Calculated properties

r2SCAN predicts that wurtzite-structure GaN alloyed with Sc at 33.3% cation-site occupancy, Sc atoms filling entire columns along c (stress-free, Ga32Sc16N48 cell) (remark: not checked against measurements) has a longitudinal sound speed along c at open circuit of 7.32 km/s.
harmonic transition-state theory on RPBE//rev-vdW-DF2 gives H loss from cyclo[CH2CH2CH2CH2CH2CH2]* to the surface, giving cyclo[CH2CH2CH2CH2CH2CH]* + H*, on Ru(10-15) (remark: the reactant is unbound in this method, so this means little) a log10 of the forward rate constant in s⁻¹ (200 °C) of 6.5, a log10 of the forward rate constant in s⁻¹ (300 °C) of 7.5 and a log10 of the forward rate constant in s⁻¹ (400 °C) of 8.3.
r2SCAN predicts that a Zn atom (bonded to 4 O; 2.48 Å from the defect) at interstitial H (charge -1; as a hydroxyl; nearest metals Zn at 2.5 Å, Zn at 2.5 Å, Zn at 2.7 Å, Zn at 3.2 Å and Zn at 3.6 Å) in a-InGaZnO4 (low density, 5.53 g/cc) (remark: not checked against measurements; a learned potential made the glass; it may ionize in a larger cell; metals trap two of the electrons, and in HSE06 such forms are almost never as stable as charge +1; includes a lasting rearrangement of the glass; without the cell's charged background, about 0.2 eV higher per unit of positive charge; with the core hole its sign may differ) has an initial-state Zn 1s binding-energy shift (relative to its element's mean in the defect-free film) of -0.15 eV and an initial-state Zn 1s binding-energy shift (relative to the same atom without the defect) of 0.17 eV.
scalar-relativistic MP2 gives the isolated neutral C–I diatomic system (lowest electronic state found, relative to the separate atoms) (remark: not checked against measurements) an interaction energy (1.1 Å apart) of 40.84 eV, an interaction energy (1.2 Å apart) of 24.49 eV, an interaction energy (1.3 Å apart) of 13.76 eV, an interaction energy (1.4 Å apart) of 6.878 eV, an interaction energy (1.5 Å apart) of 2.563 eV and an interaction energy (1.6 Å apart) of -0.064 eV.
ωB97M-V//ωB97X-D3(BJ) gives gaseous WO (name: tungsten monoxide) (remark: a ground state's spin is unsure) a W 6s share of the orbital emptied by vertical ionization of 86 %, a W 5d share of the orbital emptied by vertical ionization of 8 %, a share of the orbital emptied by vertical ionization that lies outside the free atoms' occupied shells of 5 % and a root-mean-square radius of the orbital emptied by vertical ionization of 1.8 Å.
HISS predicts that Y on La's site in hexagonal La2O3 (space group P-3m1) (net spin 1 μB at charge +1 and 0 μB at charge 0) (remark: such values missed their lab check) has a relaxation energy (charge +1, from the geometry of charge 0) of 1.12 eV, a Huang Rhys factor (charge +1, from the geometry of charge 0) of 42, an effective phonon energy (charge +1, along the +1/0 configuration coordinate) of 22 meV, a relaxation energy (charge 0, from the geometry of charge +1) of 1.17 eV, a Huang Rhys factor (charge 0, from the geometry of charge +1) of 44 and an effective phonon energy (charge 0, along the +1/0 configuration coordinate) of 22 meV.
r2SCAN+rVV10 gives a Se vacancy with added F near the interface of amorphous HfO2 on monolayer WSe2 (1.6 Å into the monolayer WSe2 from interface 1) (remark: one site in one model; includes a wider rearrangement of the stack; its depth differs with its charge; not checked against measurements) a binding energy (positive if bound) relative to interstitial F 1.8 Å into the amorphous HfO2 (Fermi level at mid-gap of monolayer WSe2) of 0.71 eV and a binding energy (positive if bound) relative to interstitial F 1.8 Å into the amorphous HfO2 (Fermi level at the CBM of monolayer WSe2) of 0.28 eV.
ωB97M-V/SMD//B3LYP-D4 predicts that the second intermediate in the aqueous cleavage of the Si-O bond of Si(OH)3-OGe(OH)3 (a cluster model of SiGe's oxide) by water (3 further explicit waters, in pure water, associative path; at this point: adduct) has a Si-O Wiberg bond order (bond to the leaving group) of 0.50, an intrinsic atomic orbital charge on the central Si of 1.87 e and an intrinsic atomic orbital charge on the leaving O of -0.96 e.
PBEsol predicts that wurtzite-structure AlN with 4.17% of its cation sites occupied by B ((0001) film at +2% biaxial strain, one quasi-random Al46B2N48 cell, uniform polarization reversal through the layered hexagonal structure) has a spontaneous polarization (half the charge switched along c) of 126.2 μC/cm².
ωB97X-D3(BJ) predicts that Ga(CH3)3 + CH3OH → Ga(CH3O)(CH3)2 + CH4 (gas-phase protonolysis) has a reaction entropy at 298 K and 1 bar of -20.9 J/(mol K) and a zero-point contribution to the reaction enthalpy of 0.4 kJ/mol.
RPBE gives a single adatom of Cu on Co(0001) with one quarter of its top-layer sites taken by Ag (remark: the added element's arrangement is assumed) a distance to the nearest Co atom (at the easiest hop's saddle) of 2.29 Å, a height above the clean surface's outermost atom (at the easiest hop's saddle) of 1.36 Å, a Bader charge (at the easiest hop's saddle) of 0.05 e and a magnitude of its Hirshfeld spin moment (at the easiest hop's saddle) of 0.03 μB.
ωB97M-V//ωB97X-D3(BJ) predicts that the process ZrF2(OH)2(g) + e⁻ → ZrF(OH)2(g) + F⁺(g) + 2e⁻ (remark: not checked against measurements) has a thermochemical threshold energy at 0 K of 24.13 eV.
r2SCAN+rVV10 predicts that Sr-site-substituted SrTiO3 in the perovskite structure (4 Ca per 8 f.u.) (one quasi-random cell, (001) film clamped to the lattice of SrVO3, space group Pm, pseudocubic axes a ≤ b) (remark: not checked against measurements; for one orientation of the dopants) has a lattice constant a of 3.818 Å, a lattice constant b of 3.818 Å, a lattice constant c of 3.905 Å and a volume per formula unit of 56.94 Å³.
r2SCAN gives crystalline germanium (Fd-3m) with 3.4×10²⁰ cm⁻³ of indium impurities occupying 0.781% of the lattice sites (periodic array of neutral dopants, at the undoped r2SCAN lattice, no spin-orbit coupling, conduction band edge taken at L) (remark: not checked against measurements) a shift of the valence band edge on doping (aligned at the host's cores) of 0.078 eV, a spectral weight kept by the valence band edge of 94 %, a share of the valence band edge on In of 2.6 %, a shift of the conduction band edge on doping (aligned at the host's cores) of 0.027 eV, a spectral weight kept by the conduction band edge of 97 % and a share of the conduction band edge on In of 0.3 %.
ωB97M-V//ωB97X-D3(BJ) gives the gas-phase dissociative electron attachment e⁻ + GaMe(dmae) → Ga(dmae) + CH3⁻ (dmae: 2-dimethylaminoethoxo) (remark: not checked against measurements) a thermochemical threshold energy at 0 K of 0.99 eV.
r2SCAN ΔSCF on HSE06 geometries predicts that an O atom (bonded to 2 Si at 1.60 Å with an angle of 152°; 3.9 Å from the defect's centre; 2.6 Å into the amorphous SiO2 from the interface) at an O vacancy (charge 0; 3.9 Å into the amorphous SiO2 from the interface) in a stack of SiO2 on Si(001) (remark: atoms' shifts narrowly missed their lab check; one small model of the interface) has a core-level O 1s binding-energy shift (relative to the mean line inside the amorphous SiO2 without the defect) of -0.36 eV.
scalar-relativistic CCSD(T) gives the isolated neutral In–Tl diatomic system (lowest electronic state found, relative to the separate atoms) (remark: not checked against measurements) an interaction energy (0.9 Å apart) of 531.2 eV, an interaction energy (1 Å apart) of 339.7 eV and an interaction energy (1.1 Å apart) of 222.4 eV.
r2SCAN + T-matrix and Boltzmann transport gives Mg on Ga's site in β-Ga2O3 (space group C2/m) (octahedral Ga site, charge -1, no free-carrier scattering, 1e20 defects/cm³, averaged over directions) (remark: this method missed its lab check on dopants that give free carriers; the defect's scattering is probably a little low) a lattice thermal conductivity at 300 K (with only the defect's force-constant change) of 18.3 W/(m K).
ωB97X-D3(BJ) gives gaseous NiCl2(py) (name: dichloro(pyridine)nickel) a zero-point energy of 2.571 eV.
harmonic transition-state theory on optB88-vdW//rev-vdW-DF2 predicts that the reaction TiHF3* + H* → TiF3* + H2* on Al-terminated γ-TiAl(110) (remark: the same calculation in rev-vdW-DF2 missed its lab check on barriers; the saddle is only one stage's, and another may be higher; DFT didn't follow the whole path) has a log10 of the forward rate constant in s⁻¹ (200 °C, per site at unit coverages) of -0.7, a log10 of the forward rate constant in s⁻¹ (300 °C, per site at unit coverages) of 1.8, a log10 of the forward rate constant in s⁻¹ (400 °C, per site at unit coverages) of 3.6 and a log10 of the backward rate constant in s⁻¹ (300 °C, per site at unit coverages) of 8.2.
ωB97M-V/SMD//B3LYP-D4 predicts that the aqueous reaction Ti(OH)3-NHTi(OH)3 + Cl⁻ (Ti–N cleavage, cluster model of an oxidized Ti nitride surface) (3 further explicit waters, etchant at 1 mol/L, a path on which the metal first binds the new group) (remark: this method missed its lab check; includes the metal's uptake of water; the metal may hold too few waters; forms with a further bridge, which can be much lower, were left out) has a Gibbs energy of the product complex relative to the separated reactants (25 °C) of -61.0 kJ/mol.
r2SCAN+rVV10 gives an N atom (in C2H6N; bonded to 2 C, and to Zr of the surface) of reacted Zr(NMe2)4 (split into C6H18N3Zr (on O and Zr) and C2H6N (on Zr)) on pristine (-111) facet of m-ZrO2 (coverage 0.75 per nm²) (remark: other products may be lower) a shortest bond length N-C of 1.43 Å, a longest bond length N-C of 1.44 Å, a bond length N-Zr (to the surface) of 2.11 Å and a height above the adsorbate-free surface's top heavy atom of 1.0 Å.
PBEsol + Landauer transport gives H at the Σ3 (110) twist grain boundary in bcc Mo (interstitial, 1.19 solute atoms per nm²) (remark: the same calculation in r2SCAN missed its lab check on pure metals' clean boundaries; may not be converged) a specific resistance added to the clean boundary's of 0.008 fΩ m², a specific resistance of 0.749 fΩ m², a mean electron reflection probability of 47.3 % and a Landauer conductance per area of 0.6311 ×10¹⁵ S/m².
HSE06 (partly with r2SCAN force constants) + T-matrix and Boltzmann transport predicts that substitutional tellurium on the antimony site in aluminum antimonide (AlSb) (charge +1, no free-carrier scattering) (remark: the same calculation in r2SCAN missed its lab check on dopants that give free carriers; the defect's scattering is probably a little low) has a lattice thermal conductivity at 300 K (1e17 defects/cm³) of 68.6 W/(m K), a lattice thermal conductivity at 300 K (1e18 defects/cm³) of 68.4 W/(m K), a lattice thermal conductivity at 300 K (1e19 defects/cm³) of 67.2 W/(m K), a lattice thermal conductivity at 300 K (1e20 defects/cm³) of 58.4 W/(m K) and a lattice thermal conductivity at 300 K (1e21 defects/cm³) of 35.0 W/(m K).